Calculated properties

tetragonal AlIr5 (P4/mmm) was studied in MS-B86bl, where its E_f equals 0.13 eV per atom.